DFT results

formula	system	method	strain energy E_s [meV atom⁻¹]	average in-plane stress (tensile positive) [N/m]
Sb₂OTe₂	free-standing 2D crystal, -1.5% biaxial strain in its plane	PET-MAD-S 1.6+D3(BJ) (machine-learned potential)	3.163	-0.748